Relaxed structures from a DFT study of the reaction SiCl3OH* → SiCl3* + OH* on Si-terminated Mo3Si(110) precovered with 11.8 O per nm²

They can include metastable forms and reference structures, such as a clean host or a free molecule. Learned potentials proposed many of the starting structures, and made any amorphous part.

A slab (Mo48O16Si24), relaxed in rev-vdW-DF2 with the first 32 atoms held:
88
Lattice="11.9807 0 0 -3.9936 11.2955 0 0 0 25" pbc="T T F"
Si 5.99 0 6
Si 9.984 1.412 6
Si 1.997 2.824 6
Si 5.99 4.236 6
Si -1.997 5.648 6
Si 1.997 7.06 6
Si 5.99 8.472 6
Si -1.997 9.884 6
Mo 0.499 0.706 6.865
Mo 3.494 0.706 6.865
Mo -0.499 3.53 6.865
Mo 8.486 3.53 6.865
Mo 4.493 6.354 6.865
Mo 7.488 6.354 6.865
Mo 0.499 9.178 6.865
Mo 3.494 9.178 6.865
Mo 7.987 0.706 7.729
Mo 5.99 2.118 7.729
Mo 3.994 3.53 7.729
Mo 1.997 4.942 7.729
Mo 0 6.354 7.729
Mo -1.997 7.766 7.729
Mo 7.987 9.178 7.729
Mo 5.99 10.589 7.729
Mo 1.498 2.118 8.594
Mo 10.483 2.118 8.594
Mo 6.489 4.942 8.594
Mo 9.485 4.942 8.594
Mo 2.496 7.766 8.594
Mo 5.491 7.766 8.594
Mo -1.498 10.589 8.594
Mo 1.498 10.589 8.594
Si 0.04 4.222 9.43
Si 0.025 0.014 9.494
Si 3.955 1.437 9.469
Si 7.95 2.817 9.473
Si 3.999 5.642 9.458
Si 7.968 7.057 9.49
Si 0.014 8.445 9.452
Si 3.983 9.899 9.485
Mo 9.41 0.679 10.345
Mo 6.466 0.767 10.329
Mo 5.453 3.512 10.347
Mo 1.465 6.319 10.26
Mo -1.448 6.4 10.331
Mo 6.509 9.243 10.35
Mo 2.523 3.585 10.354
Mo -2.525 9.115 10.36
Mo 10.025 3.509 11.006
Mo 0.007 10.525 11.029
Mo 4.015 7.719 11.124
Mo -0.001 2.081 11.23
Mo 8.086 4.93 11.156
Mo 5.997 6.293 11.237
Mo 2.033 9.215 11.217
Mo 2.027 0.584 11.338
Mo 0.466 4.965 12.047
Mo 4.503 2.027 12.097
Mo 8.51 7.611 12.093
Mo 7.451 10.662 12.134
Mo 7.436 2.058 12.176
Mo 3.414 5.006 12.203
Mo -0.485 7.563 12.194
Mo 4.469 10.701 12.178
Si 1.863 2.885 12.747
Si 2.047 7.109 12.677
Si 5.812 8.502 12.748
Si 5.952 4.276 12.815
O 8.723 5.726 13.062
O -2.658 10.871 13.125
O 11.353 1.26 13.152
O 2.784 1.622 13.225
Si 9.957 2.154 13.229
O 6.719 7.217 13.218
Si -1.29 9.93 13.225
O 2.608 10.023 13.188
Si 10.055 4.774 13.264
Si 1.229 10.94 13.268
O 5.745 1.199 13.549
O 4.524 3.812 13.52
O -1.884 8.401 13.539
O 8.704 1.093 13.55
O 7.2 3.575 13.565
O 1.877 4.28 13.624
O -0.689 5.845 13.577
O 5.986 9.913 13.601
O -0.031 10.393 14.248
O 10.039 3.455 14.29
